DFT results

Within r²SCAN, H impurity at the Σ7 (321)[-111] symmetric tilt grain boundary of face-centered cubic Cu (one segregated atom for every 0.96 nm² of boundary) (remark: not checked against measurements) is found to have an energy change on moving the solute from an interstitial site in bulk Cu to its most stable site on either fracture surface of -0.75 eV.

O at the Cu(111)/3C-SiC(111) coincidence interface with Si-terminated SiC (A = 0.72 nm² per solute, coincidence lattice of 13:9 surface meshes, azimuthal rotation 13.9°, SiC strained by -1.4% and -1.4%) was studied in r²SCAN (remark: not checked against measurements; an idealized interface, with no sites tried inside the SiC; the conductor would break within itself first), where its EFS^seg, bulk Cu interstitial site to Cu fracture surface (negative if bound) equals -1.86 eV.

C at the coincidence-type interphase boundary between (111)-oriented Cu and (0001)-oriented, Ta-terminated trigonal Ta2N (A = 0.72 nm² per solute, coincidence lattice of 13:9 surface meshes, azimuthal rotation 13.9°, Ta2N strained by -1.2% and -1.2%) was studied in r²SCAN (remark: not checked against measurements; an idealized interface, with no sites tried inside the Ta2N; the conductor would break within itself first), where its bulk-to-free-surface segregation energy of an interstitial solute, bulk Cu to Ta2N fracture surface (negative ⇒ segregation favoured) equals -2.81 eV.

Within r²SCAN, H at the Cu/TaN coincidence phase boundary, (111) plane of Cu against the Ta-terminated (0001) plane of WC-type TaN (A = 0.66 nm² per solute, coincidence lattice of 4:3 surface meshes, azimuthal rotation 30°, TaN strained by -0.6% and -0.6%) (remark: not checked against measurements; an idealized interface, with no sites tried inside the TaN; the host has moments that may be an artifact; the conductor would break within itself first) is found to have a bulk-to-free-surface segregation energy of an interstitial solute, bulk Cu to TaN fracture surface (negative ⇒ segregation favoured) of -1.88 eV.

Within r2SCAN+rVV10, C at the coherent interface of Cu(111) with two sheets of h-BN (one solute atom per 0.66 nm², matched at 1:1 surface cells, rotated by 0°, BN strained by 0.7% and 0.7%) (remark: not checked against measurements; an idealized interface, with no sites tried inside the BN; may not be fully relaxed; includes a transfer of charge that parted faces wouldn't have) is found to have a bulk-to-free-surface segregation energy of an interstitial solute, bulk Cu to BN fracture surface (negative ⇒ segregation favoured) of 4.24 eV.

H at the Cu(111)/Al-terminated wurtzite AlN(0001) coincidence interface (A = 0.72 nm² per solute, coincidence lattice of 13:9 surface meshes, azimuthal rotation 13.9°, AlN strained by -2.2% and -2.2%) was studied in r²SCAN (remark: not checked against measurements; an idealized interface, with no sites tried inside the AlN; the conductor would break within itself first), where its EFS^seg, bulk Cu interstitial site to Cu fracture surface (negative if bound) equals -0.76 eV.

B impurity at the coincidence-matched Cu(111)/Ta(110) (bcc) heterointerface (solute coverage 1 atom per 0.78 nm², 14:10 coincidence cell, 10.2° rotation, Ta strained 3.1% and -2.7%) was studied in r²SCAN (remark: not checked against measurements; an idealized interface, with no sites tried inside the Ta; the conductor would break within itself first), where its free-surface segregation energy from an interstitial site in bulk Cu (negative if bound) (solute on the Ta fracture surface) equals -1.90 eV.